Calculated properties

Crystal & Space group & Case & Theory & Remark & Result \\
\hline
Ti$_6$V$_6$Mn$_2$Cu & Fmmm, no. 69 & - & BEEF-vdW & - & density of states within about 0.4 eV of the Fermi energy 1.272 states/eV per atom \\
InGa4AlP6 & Pmm2 & B substituting for Ga (site 2 of 4), 1 in 8 & SCAN+rVV10 & - & calculated largest E$_g$ near the Fermi energy 1.327 eV; calculated energy gap between occupied and unoccupied states 1.327 eV \\
Mn$_2$FeCo & I4/mmm, no. 139 & - & GGA-PBEsol & doubtful & unit-cell parameter a 3.446 Å; lattice constant c 6.881 Å; ρ 9.131 g/cm3; average nearest-neighbor distance 2.435 Å; shortest interatomic contact 2.435 Å \\
Ir$_5$Co & P$\bar{6}$2m, no. 189 & - & MACE-MPA-0 (machine-learned potential) & not the ground state; without LO-TO splitting & highest optical phonon frequency at Γ 201 cm-1 \\